Simulation summary

Within r2SCAN+rVV10, an O atom (bonded to C and Ru; O-C 1.27 Å, O-Ru 2.05 Å) of intact adsorbed Ru(acac)3 on bare Ru(0001) surface (surface coverage 0.63 nm⁻²) (remark: partly dissociated, with a bond stretched by over 18%) is found to have a height above the adsorbate-free surface's top heavy atom of 4.2 Å. Within r2SCAN ΔSCF on r2SCAN+rVV10 geometries, a surface Hf atom (bonded to 6 O, and to O of the adsorbate; 1.2 Å below the adsorbate-free surface's top heavy atom) beside intact adsorbed HCOOH on clean monoclinic HfO2(001) slab (surface coverage 0.95 nm⁻²) (remark: its lab check passed, but had no case like this; the surface is metastable, as it has a lower form; at best metastable, as a reacted form is lower; a bond of the surface opens; less sure for a transition metal in a compound) is found to have a core-level Hf 4f7/2 binding-energy shift (relative to the substrate's own line) of 0.15 eV, an initial-state part of the Hf 4f7/2 shift (relative to the substrate's own line) of -0.05 eV and a final-state (screening) part of the Hf 4f7/2 shift (relative to the substrate's own line) of 0.20 eV.